a free-standing (110) film of 6 cation layers cut from rutile (P42/mnm) SnO2, 2×1 cell, bare; r2SCAN+rVV10 (remark: this method missed its lab check); cation interlayer relaxation Δd_1,2 vs. bulk (counted from the surface inward, top and bottom averaged): 1.2 %; cation interlayer relaxation Δd_2,3 vs. bulk (counted from the surface inward, top and bottom averaged): -0.1 %; cation interlayer relaxation Δd_3,4 vs. bulk (counted from the surface inward, top and bottom averaged): -0.1 %
4-cation-layer brookite TiO2(111) slab in vacuum, hkl in the 9.2 × 5.4 × 5.1 Å cell setting, 4 H2O/74 Å² adsorbed on each face; r2SCAN+rVV10 (remark: not checked against measurements); cation interlayer relaxation Δd_1,2 vs. bulk (counted from the surface inward, top and bottom averaged): 0.4 %; cation interlayer relaxation Δd_2,3 vs. bulk (counted from the surface inward, top and bottom averaged): -0.2 %